{"formula": "gaseous GeCl3I", "case": "name: trichloroiodogermane", "xc": "ωB97M-V//ωB97X-D3(BJ)", "proportion of I 5p character in the extra electron's orbital in the optimised anion structure [%]": 33, "proportion of Ge 4s character in the extra electron's orbital in the optimised anion structure [%]": 29, "proportion of Cl 3p character in the extra electron's orbital in the optimised anion structure [%]": 28, "proportion of Ge 4p character in the extra electron's orbital in the optimised anion structure [%]": 7, "excess-electron orbital RMS radius (optimised anion) [angstrom]": 2.5}
{"formula": "gaseous PbI3", "case": "name: lead triiodide", "xc": "ωB97M-V//ωB97X-D3(BJ)", "proportion of I 5p character in the extra electron's orbital in the optimised anion structure [%]": 70, "proportion of Pb 6s character in the extra electron's orbital in the optimised anion structure [%]": 15, "proportion of Pb 6p character in the extra electron's orbital in the optimised anion structure [%]": 14, "excess-electron orbital RMS radius (optimised anion) [angstrom]": 2.8}
{"formula": "gaseous SiI4", "case": "name: silicon tetraiodide", "xc": "ωB97M-V//ωB97X-D3(BJ)", "proportion of I 5p character in the extra electron's orbital in the optimised anion structure [%]": 57, "proportion of Si 3s character in the extra electron's orbital in the optimised anion structure [%]": 29, "proportion of Si 3p character in the extra electron's orbital in the optimised anion structure [%]": 9, "excess-electron orbital RMS radius (optimised anion) [angstrom]": 2.8}
{"formula": "gaseous IF3", "case": "name: iodine trifluoride", "xc": "ωB97M-V//ωB97X-D3(BJ)", "proportion of I 5p character in the extra electron's orbital in the optimised anion structure [%]": 61, "proportion of F 2p character in the extra electron's orbital in the optimised anion structure [%]": 35, "excess-electron orbital RMS radius (optimised anion) [angstrom]": 1.7}